Calculations on the (001) surface plane of InAl8 [I4/mmm] (4.0 Å film) with PET-OMat-S (machine-learned potential) yield a surface energy γ of 0.8 J/m^2.
With MS1, we obtain for the (100) surface plane of NaAlI4 [I-4] (17.8 Å film) (remark: doubtful: it includes the strain energy of another functional's geometry) a surface energy γ of 0.0 J/m^2.
Calculations on the (010) surface of WAlO4 [P21/c] (6.8 Å film) with TM (remark: doubtful: it includes the strain energy of another functional's geometry) yield a surface energy γ of 1.3 J/m^2.
With r2SCAN+SOC, we obtain for the (10-10) surface plane of TaZn3 [P63/mmc] (11.9 Å film) (remark: doubtful: it includes the strain energy of another functional's geometry) a surface energy γ of 2.0 J/m^2.
With r2SCAN+rVV10, we obtain for the (100) surface plane of CaLa2Ni2 [Cmmm] (6.2 Å film) a surface energy γ of 1.0 J/m^2.
With PET-MAD-S 1.6 (machine-learned potential), we obtain for the (001) surface of BaCrO4 [Cmcm] (4.0 Å film) a surface energy γ of 0.3 J/m^2.
Calculations on the (001) surface plane of CsAgCl2 [Cmcm] (5.5 Å film) with DFT-LDA (remark: doubtful: it includes the strain energy of another functional's geometry) yield a surface energy γ of 0.2 J/m^2.
With SevenNet-l3i5 (machine-learned potential), we obtain for the (010) surface of MgTiO3 [P-1] (9.7 Å film) a surface energy γ of 1.0 J/m^2.
Calculations on the (100) surface plane of HfPdGa2 [Pnma] (9.8 Å film) with PET-MAD-S 1.6 (machine-learned potential) yield a surface energy γ of 1.8 J/m^2.
Calculations on the (11-20) surface plane of SrCu2Sn [P63/mmc] (8.8 Å film) with HSE (remark: doubtful: it includes the strain energy of another functional's geometry) yield a surface energy γ of 0.9 J/m^2.
Calculations on the (100) surface plane of Na2CrO4 [I-42m] (11.0 Å film) with r2SCAN+rVV10 yield a surface energy γ of 0.3 J/m^2.
With GGA-PBEsol, we obtain for the (11-20) surface plane of CsLi2BiBr6 [R-3] (3.5 Å film) a surface energy γ of 0.2 J/m^2.
Calculations on the (010) surface plane of ScIn4N5 [Cm] (5.3 Å film) with PET-OMAD-S (machine-learned potential) yield a surface energy γ of 1.5 J/m^2.
Calculations on the (001) surface plane of Sc2S3 [Fddd] (5.5 Å film) with GGA-PBEsol yield a surface energy γ of 0.7 J/m^2.
With PET-OMat-S (machine-learned potential), we obtain for the (110) surface plane of La2RuPd [Fm-3m] (12.6 Å film) a surface energy γ of 0.7 J/m^2.
Calculations on the (0001) surface plane of MgAg3Zn3 [P63/m] (9.0 Å film) with r²SCAN yield a surface energy γ of 0.9 J/m^2.
With HSE, we obtain for the (100) surface of V4NiGa [Cmmm] (3.9 Å film) (remark: doubtful: it includes the strain energy of another functional's geometry) a surface energy γ of 2.4 J/m^2.
With GGA-PBEsol, we obtain for the (100) surface plane of Rb2MgCl2I2 [I4/mmm] (7.6 Å film) a surface energy γ of 0.2 J/m^2.
With SCAN, we obtain for the (001) surface plane of ZrTiO4 [P21] (15.3 Å film) (remark: doubtful: it includes the strain energy of another functional's geometry) a surface energy γ of 2.7 J/m^2.
Calculations on the (100) surface plane of NpRu2Si2 [I4/mmm] (8.2 Å film) with r²SCAN (remark: doubtful: it includes the strain energy of another functional's geometry) yield a surface energy γ of 2.3 J/m^2.
Calculations on the (110) surface plane of Zr4MnRh3 [P4/mmm] (9.1 Å film) with vdW-DF3-opt1 (remark: doubtful: it includes the strain energy of another functional's geometry) yield a surface energy γ of 1.9 J/m^2.
With GGA-PBEsol, we obtain for the (010) surface plane of Co3NiCu3 [Imm2] (8.7 Å film) a surface energy γ of 2.4 J/m^2.
With PET-OMat-S (machine-learned potential), we obtain for the (11-20) surface of SrGa5 [P6/mmm] (11.4 Å film) a surface energy γ of 0.5 J/m^2.
With GGA-PBEsol, we obtain for the (100) surface plane of Ga5P2AsSb2 [Imm2] (8.1 Å film) a surface energy γ of 0.6 J/m^2.